Cs2PbF6 in P-3m1; HSE06; lattice parameter a 6.500 Å; c 5.125 Å; ρ 5.197 g cm⁻³; mean nearest-neighbor separation 2.314 Å; closest atom–atom distance 2.069 Å
SrMg$_{2}$N$_{2}$ in #99; r²SCAN; lattice parameter a 3.770 Å; c 5.721 Å